DFT results

When [Zr(OH)4(H2O)2](aq) + C7H5NO4 ⇌ [Zr(C7H3NO4)(OH)2(H2O)2](aq) + 2 H2O (ligand, in any protonation state: dipicolinate) is calculated with PBE0-D3(BJ)/SMD//B3LYP-D4 with no outer waters (remark: not checked against measurements, and ωB97M-V/SMD's mean absolute error on binding constants is 9.3 log units), the log10 of the equilibrium constant at 25 °C is 18.5.
When the aqueous-phase conversion of [Hf(C6H4O2)(OH)4]²⁻ to [Hf(C6H4O2)2(OH)2]²⁻ with uptake of one C6H6O2 and release of 2 H2O (ligand, in any protonation state: catecholate) is calculated with r²SCAN-D4/SMD//B3LYP-D4 with 12 explicit outer waters (remark: not checked against measurements, and ωB97M-V/SMD's mean absolute error on binding constants is 2.5 log units), the log10 of the equilibrium constant at 25 °C is 7.5.
We ran PBE0-D3(BJ)/SMD//B3LYP-D4 with 12 explicit outer waters on the binding of C7H6O3 to aqueous [Ge(OH)5]⁻, giving [Ge(C7H4O3)(OH)3]⁻ with release of 2 H2O (ligand, in any protonation state: salicylate) (remark: not checked against measurements, and ωB97M-V/SMD's mean absolute error on binding constants is 2.5 log units) and found that its log10 of the equilibrium constant at 25 °C is 7.4.
When the binding of C2H5NO2 to aqueous [TaO(OH)4(H2O)]⁻, giving [TaO(C2H4NO2)(OH)3]⁻ with release of 2 H2O (ligand, in any protonation state: acetohydroxamate) is calculated with PBE0-D3(BJ)/SMD//B3LYP-D4 with no outer waters (remark: not checked against measurements, and ωB97M-V/SMD's mean absolute error on binding constants is 9.3 log units), the log10 of the equilibrium constant at 25 °C is 8.6.
We ran r²SCAN-D4/SMD//B3LYP-D4 with no outer waters on [Zr(OH)4(H2O)2](aq) + C4H4O4 ⇌ [Zr(C4H2O4)(OH)2(H2O)2](aq) + 2 H2O (ligand, in any protonation state: maleate) (remark: not checked against measurements, and ωB97M-V/SMD's mean absolute error on binding constants is 9.3 log units) and found that its log10 of the equilibrium constant at 25 °C is 8.8.
We ran r²SCAN-D4/SMD//B3LYP-D4 with no outer waters on [MoO3(C6H4O2)]²⁻ + C6H6O2 ⇌ [MoO2(C6H4O2)2]²⁻ + H2O in water (ligand, in any protonation state: catecholate) (remark: not checked against measurements, and ωB97M-V/SMD's mean absolute error on binding constants is 9.3 log units) and found that its log10 of the equilibrium constant at 25 °C is 5.2.
We ran r²SCAN-D4/SMD//B3LYP-D4 with no outer waters on the aqueous equilibrium [WO4]²⁻ + C4H6O5 ⇌ [WO2(C4H3O5)(OH)]²⁻ + H2O (ligand, in any protonation state: L-malate) (remark: not checked against measurements, and ωB97M-V/SMD's mean absolute error on binding constants is 9.3 log units) and found that its log10 of the equilibrium constant at 25 °C is 15.1.
We ran r²SCAN-D4/SMD//B3LYP-D4 with no outer waters on the uptake of dissolved C2H4O2 by the aqueous [VO2(C2H4O2)(H2O)3]⁺ cation to form [VO2(C2H4O2)2(H2O)2]⁺ with loss of one H2O (ligand, in any protonation state: acetate) (remark: not checked against measurements, and ωB97M-V/SMD's mean absolute error on binding constants is 9.3 log units) and found that its log10 of the equilibrium constant at 25 °C is -2.1.
When the aqueous ligand substitution [TeO(C2H3O2)(OH)4]⁻ + C2H4O2 → [TeO(C2H3O2)2(OH)3]⁻ + H2O (ligand, in any protonation state: acetate) is calculated with ωB97M-V/C-PCM//B3LYP-D4 with no outer waters (remark: not checked against measurements, and ωB97M-V/SMD's mean absolute error on binding constants is 9.3 log units), the log10 of the equilibrium constant at 25 °C is -2.9.
We ran PBE0-D3(BJ)/SMD//B3LYP-D4 with 12 explicit outer waters on the aqueous equilibrium [SiO(OH)3]⁻ + C9H7NO ⇌ [Si(C9H6NO)(OH)4]⁻ (ligand, in any protonation state: 8-hydroxyquinolinate) (remark: not checked against measurements, and ωB97M-V/SMD's mean absolute error on binding constants is 2.5 log units) and found that its log10 of the equilibrium constant at 25 °C is -3.6.
We ran r²SCAN-D4/SMD//B3LYP-D4 with no outer waters on the aqueous equilibrium [Hf(OH)4(H2O)2] + C6H9NO6 ⇌ [Hf(C6H6NO6)(OH)(H2O)3] + 2 H2O (ligand, in any protonation state: nitrilotriacetate) (remark: not checked against measurements, and ωB97M-V/SMD's mean absolute error on binding constants is 9.3 log units) and found that its log10 of the equilibrium constant at 25 °C is 19.9.
We ran ωB97M-V/C-PCM//B3LYP-D4 with no outer waters on the aqueous equilibrium [Hf(OH)4(H2O)2] + C6H13NO4 ⇌ [Hf(C6H10NO4)(OH)(H2O)2] + 3 H2O (ligand, in any protonation state: bicinate) (remark: not checked against measurements, and ωB97M-V/SMD's mean absolute error on binding constants is 9.3 log units) and found that its log10 of the equilibrium constant at 25 °C is 11.2.